DFT results

| crystal | symmetry | system | method | 50% thermal conductivity accumulation frequency at 100 nm grain size [cm^-1] | 90% thermal conductivity accumulation frequency at 100 nm grain size [cm^-1] |
|---|---|---|---|---|---|
| BaLa2ZnS5 | I4/mcm | T/K = 300 | r2SCAN | 48 | 152 |
| CrUO4 | Pbcn | T/K = 300 | r2SCAN+U | 82 | 238 |
| Ca4BiPO | I4mm | T/K = 300 | r2SCAN | 56 | 288 |
| Ti3O5 | C2/m | at 300 K | r2SCAN+U | 120 | 340 |
| Sr2Re6S11 | R-3c | at 300 K | r2SCAN | 36 | 158 |
| Cs8Ta6O19 | I4/m | at 600 K | r2SCAN | 23 | 407 |
| SrZnSb | C2/m | T/K = 300 | r2SCAN+rVV10 | 48 | 104 |
| Sr6YFe(BO3)6 | R-3 | at 300 K | r2SCAN+U | 57 | 179 |
| SrB2C2 | I4/mcm | T/K = 300 | r2SCAN | 319 | 675 |
| HfZrS4 | C2/m | at 300 K | r2SCAN+rVV10 | 71 | 151 |
| BeBr2 | Ibam | at 600 K | r2SCAN+rVV10 | 90 | 451 |
| Mn2PdO6 | P-31m | at 300 K | r2SCAN+U+rVV10 | 150 | 314 |
| BiZn2SbO6 | R3 | at 300 K | r2SCAN | 48 | 290 |
| CsHoCoSe3 | Cmcm | T/K = 300 | r2SCAN+rVV10 | 48 | 109 |
| Li3Y(BO3)2 | P2_1/c | T/K = 300 | r2SCAN | 74 | 190 |
| ZnSiAsP | Cc | T/K = 300 | r2SCAN | 73 | 180 |
| monazite-type CaSO4 | - | T/K = 600 | r2SCAN | 74 | 423 |
| double perovskite Ca2LuNbO6 | - | T/K = 300 | r2SCAN | 74 | 260 |
| Mg5NiO6 | C2/m | T/K = 300 | r2SCAN+U | 177 | 422 |
| SrPd3O6 | Cmmm | T/K = 300 | r2SCAN | 123 | 286 |
| KLi4NbO5 | P-1 | T/K = 600 | r2SCAN | 70 | 371 |
| 6H-CdI2 | P-3m1 | T/K = 300 | r2SCAN+rVV10 | 34 | 69 |
| InAl2CrS6 | C2/c | T/K = 300 | r2SCAN | 57 | 220 |
| Bi2Te3 | P-3m1 | T/K = 300 | r2SCAN+rVV10 | 32 | 102 |
| BaLa2CoS5 | I4/mcm | T/K = 300 | r2SCAN | 50 | 154 |
| O1-NiO2 | P-3m1 | at 300 K | r2SCAN+U+rVV10 | 204 | 384 |
| CrSnO(BO3) | Pnma | T/K = 600 | r2SCAN+U | 68 | 232 |
| Ca2GeBr6 | P-31m | at 300 K | r2SCAN+rVV10 | 38 | 88 |
| CsDyS2 | R-3m | T/K = 600 | r2SCAN+rVV10 | 56 | 115 |
| SrAl2S4 | Cccm | T/K = 600 | r2SCAN | 109 | 282 |
| Sr5Ag2O8 | I4/mmm | T/K = 300 | r2SCAN | 82 | 386 |
| InAlSeS2 | Cmc2_1 | T/K = 300 | r2SCAN+rVV10 | 55 | 149 |